We ran BEEF-vdW on 3R-CuFeO2 and found that its lowest q = 0 optical phonon frequency ν_opt (minus sign if imaginary) is 110.7 cm-1.

We ran LDA on LiCdBi (F-43m, No. 216) and found that its lowest q = 0 optical phonon frequency ν_opt (minus sign if imaginary) is 117.5 cm-1.